Calculations on zinc aluminum indium oxide (Zn2Al3InO8) (R-3m) with DFT (r2SCAN) yield a volume of 10.2 Å³ per atom.